First-principles data

ScMo4 (I4/m)
functional: r²SCAN
bulk modulus: 197 GPa

Y5Ga2Sb2 (Cmce)
functional: r²SCAN+rVV10
formation energy: -1.02 eV/atom